Simulation summary

Compound; Symmetry; Functional; Result
PaVI6; P-31m, No. 162; HSE06 hybrid DFT; "largest magnitude of the magnetisation integrated over one V-centred atomic sphere 2.65 μB; largest magnitude of the magnetisation integrated over one Pa-centred atomic sphere 0.95 μB"
AuGe(PO4)2; C2/m; HSE06 hybrid DFT; largest magnitude of the magnetisation integrated over one Au-centred atomic sphere 0.48 μB
Zr2TiS4; C2/m, No. 12; HSE06 hybrid DFT; largest magnitude of the magnetisation integrated over one Ti-centred atomic sphere 0.93 μB
KNaRhCl6; P312, No. 149; HSE06 hybrid DFT; largest magnitude of the magnetisation integrated over one Rh-centred atomic sphere 0.67 μB